Computed values

Crystal, Case, Functional, Remark, Result
clean Mo(110) surface, "surface Mo atom (bonded to 10 Mo, and to 2 F and W of the adsorbate; 0.1 Å below the adsorbate-free surface's top heavy atom) beside intact adsorbed WF6, surface coverage 0.89 nm⁻²", PBEsol ΔSCF on r2SCAN+rVV10 geometries, "its lab check passed, but had no case like this; partly dissociated, with a bond stretched by over 18%; at best metastable, as a reacted form is lower", "Mo 3d5/2 BE (vs. EF, one-point calibration to experiment) 227.88 eV; ΔEB(Mo 3d5/2) relative to the substrate line -0.01 eV"
"silanol-terminated SiO2 (α-cristobalite, (101) face) with 4.9 single ≡Si–OH sites per nm²", "Mo atom (in Cl3HMo; bonded to H and 3 Cl, and to O of the surface) of the adsorbed product of the step O-MoCl4* + AlHMe2 → O-MoHCl3* + AlMe2Cl (earlier: MoCl5 binds at O-H and loses Cl as HCl), surface coverage 0.61 nm⁻²", PBEsol ΔSCF on r2SCAN+rVV10 geometries, "its lab check passed, but had no case like this; its calibration, in a metal, may not carry over; the product may have lower forms; less sure, as electrons probably drifted into a level that the hole pulls down; about the mean of a spin-split line; functionals disagree widely; less sure for a transition metal in a compound", binding energy Eb of the molybdenum 3d5/2 level with respect to the vacuum level of the surface without adsorbates (calibrated to one measured line) 237.44 eV
bare bixbyite In2O3(111), "Mo atom (in ClMoO2; bonded to 2 O and Cl, and to O of the surface) of the adsorbed product of the step MoO2Cl2 → MoO2Cl* + Cl*, coverage 0.56 per nm²", HSE06 ΔSCF on r2SCAN+rVV10 geometries, "its lab check passed, but had no case like this; its calibration, in a metal, may not carry over; the product may have lower forms; less sure, as electrons probably drifted into a level that the hole pulls down; functionals disagree widely; less sure for a transition metal in a compound", binding energy Eb of the molybdenum 3d5/2 level with respect to the vacuum level of the surface without adsorbates (calibrated to one measured line) 238.63 eV
amorphous Al2O3 between Mo(110) electrodes with 6.2 more O per nm², Mo atom (bonded to 2 O at 2.06 to 2.34 Å and 9 Mo at 2.58 to 3.23 Å; in the electrode's outer plane) in a stack, r2SCAN ΔSCF, "atoms' shifts narrowly missed their lab check; one small model of the interface; the stack has a lower, rebuilt form", "Mo 3d5/2 BE (vs. EF, calibrated to one measured line) 228.12 eV; Mo 3d CLS vs. mean BE inside the electrode 0.05 eV"
(2×2)-O_fcc/Ir(111) at θ_O = 0.25, "Mo atom (bonded to 6 F, and to O of the surface) of intact adsorbed MoF6, surface coverage 0.98 nm⁻²", PBEsol ΔSCF on r2SCAN+rVV10 geometries, "its lab check passed, but had no case like this; partly dissociated, with a bond stretched by over 18%; its calibration, in a metal, may not carry over; a bond of the surface opens; less sure for a transition metal in a compound", "Mo 3d5/2 BE (vs. EF, one-point calibration to experiment) 231.38 eV"
clean α-Al2O3(0001) slab, "Mo atom (in Cl4Mo; bonded to 4 Cl, and to 3 O of the surface) of the adsorbed product of the step MoCl5 → MoCl4* + Cl*, surface coverage 0.73 nm⁻²", PBEsol ΔSCF on r2SCAN+rVV10 geometries, "its lab check passed, but had no case like this; its calibration, in a metal, may not carry over; the product may have lower forms; less sure, as electrons probably drifted into a level that the hole pulls down; about the mean of a spin-split line; functionals disagree widely; less sure for a transition metal in a compound", binding energy Eb of the molybdenum 3d5/2 level with respect to the vacuum level of the surface without adsorbates (calibrated to one measured line) 236.38 eV
bare AlN(10-10), "Mo atom (in ClMoO2; bonded to 2 O and Cl, and to 2 N of the surface) of reacted MoO2Cl2 (split into ClMoO2 (on Al and N) and Cl (on Al)), coverage 1.08 per nm²", PBEsol ΔSCF on r2SCAN+rVV10 geometries, "its lab check passed, but had no case like this; its calibration, in a metal, may not carry over; other products may be lower; less sure, as electrons probably drifted into a level that the hole pulls down; functionals disagree widely; less sure for a transition metal in a compound", binding energy Eb of the molybdenum 3d5/2 level with respect to the vacuum level of the surface without adsorbates (calibrated to one measured line) 235.91 eV